| compound | space group | system | functional | remark | result |
|---|---|---|---|---|---|
| BiSeI | #62 | (010) facet, 6.3 Å thick layer | PET-MAD-S 1.6 (machine-learned potential) | - | surface energy 0.40 J/m² |
| Fe₂Co₃Pd₂ | #12 | - | PBEsol | - | Poisson's ratio (Hill average) 0.339; longitudinal speed of sound in a polycrystal 5.623 km/s; transverse speed of sound in a polycrystal 2.778 km/s; elastic Debye temperature 405.3 K |
| Fe2Pd7 | Fmmm | (001) surface, 11.6 Å film | HSEsol | - | density of states within about 0.2 eV of the Fermi level 0.296 states/eV per atom; spin polarisation near the Fermi level -25.58 %; largest spin moment on one atom 3.875 μB |
| Ti₂AlO₅ | #63 | (001) facet, 19.3 Å thick layer | HSE06 | - | calculated band gap 0.00 eV |
| MgTiPd | #129 | Ta_Ti, 1 out of 8 | optB88-vdW | - | density of states within about 0.4 eV of the Fermi level 0.572 states/eV per atom |
| Ba₂CdSb₂ | #72 | - | DD-RSH-CAM | - | calculated widest gap near the Fermi level 0.822 eV; calculated gap between filled and empty levels 0.822 eV |
| Sr₂Mg₄InGe₃ | #115 | neutral Ge_Mg (site 2 of 3), simulation box of 30 atoms | r2SCAN | - | mean outward shift of the defect site's first shell of neighbours -0.061 Å; largest shift of a host atom 0.111 Å |
| CrSCl | #59 | free-standing 2D crystal, 2L | HSE06 | - | largest spin moment on one atom 2.839 μB |
| Ta3TiV2C6 | P3m1 | neutral Ti-on-Ta antisite (site 1 of 3), 48-atom cell, from the pure elements | MS0 | doubtful: it includes the strain energy of another functional's geometry | formation energy -1.12 eV |
| Zr₂PdAl | #123 | (110) facet, 8.5 Å thick layer | r2SCAN+D3(BJ) | - | calculated band gap 0.00 eV |
| Hf4FeSi | P4/mcc | (110) surface, 9.0 Å film | r2SCAN+rVV10 | - | surface energy 2.20 J/m² |
| LaIr₂B₂C | #139 | - | r2SCAN-L | doubtful: it includes the strain energy of another functional's geometry | formation energy -0.64 eV per atom |
| Ni₇Cu₂ | #162 | (11-20) facet, 8.5 Å thick layer | HSEsol | - | calculated band gap 0.00 eV |
| Gd₂SnS₅ | #55 | Ca_Gd, 1 out of 8 | r2SCAN | - | substitution energy 1.61 eV |
| Mg₂Ir₅ZnB₂ | #127 | neutral Va_B, simulation box of 40 atoms | r2SCAN | - | mean outward shift of the defect site's first shell of neighbours -0.045 Å; largest shift of a host atom 0.109 Å |
| Na6P2SbSe7 | R3m | far pair | SevenNet-0+D3(BJ) (machine-learned potential) | - | interaction energy of the pair (negative for attraction) 0.201 eV |
| VPt3 | Pm-3m | Mn substituting for V, 1 in 8 | PBEsol | - | density of states within about 0.4 eV of the Fermi level 0.949 states/eV per atom; spin polarisation near the Fermi level 57.81 %; net spin moment of the cell 12.29 μB; largest spin moment on one atom 3.930 μB |
| Ti4GeSi | P4/mcc | (101) surface, 3.9 Å film | PBEsol | - | calculated band gap 0.00 eV |
| TiBr₂ | #12 | free-standing 2D crystal, 2L | HSE06+D3 | - | calculated smallest direct gap 0.720 eV |
| Zr₂TiN | #71 | neutral Hᵢ, 36-site supercell, all Δμ = 0 relative to the elemental phases | PET-OMat-S (machine-learned potential) | - | formation energy -0.76 eV |
| LaAg₉Zn₃ | #2 | - | HSE06 | - | density of states within about 0.4 eV of the Fermi level 0.340 states/eV per atom |
| CaMgPt2Al | - | (100) film, about 10 Å thick, with Ga for the outermost Al | r2SCAN | - | calculated band gap 0.00 eV |
| ZrMoSeTe₃ | #156 | - | r2SCAN+rVV10 | - | lattice constant a 3.678 Å; lattice constant c 13.83 Å |
| BaMg₄Ge₂Si | #123 | neutral Va_Si, simulation box of 32 atoms | AM05 | - | density of states within about 0.4 eV of the Fermi level 0.262 states/eV per atom |
| La₃In₂Ga | #164 | (10-10) facet, 9.4 Å thick layer | PBEsol | - | density of states within about 0.2 eV of the Fermi level 0.704 states/eV per atom |
| TiMo₂Ga₂ | #127 | (100) facet, 6.7 Å thick layer | PBEsol | - | density of states within about 0.2 eV of the Fermi level 0.892 states/eV per atom |
| PbCdSe₂ | #160 | P_Se (3-fold site), 1 out of 14 | HSE06 | doubtful: it includes the strain energy of another functional's geometry | substitution energy 2.49 eV |
| PtNi5Al6 | Cmmm | - | HISS | - | calculated band gap 0.00 eV |
| Ti2CoNi2Si10 | R-3m | - | GAM | - | density of states within about 0.4 eV of the Fermi level 0.308 states/eV per atom |
| YIrSi | #62 | (010) facet, 8.4 Å thick layer | r2SCAN+SOC | - | work function 3.72 eV |
| Sr₃Ca₅Ni₂S₁₂ | #155 | - | optPBE-vdW | doubtful: it includes the strain energy of another functional's geometry | energy of mixing from Ca4NiS6 and Sr4NiS6 in the R-3c structure -2.183 meV/atom |
| antifluorite Mg₂Ge | - | (110) facet, 13.5 Å thick layer | HISS | - | ionization energy 4.18 eV |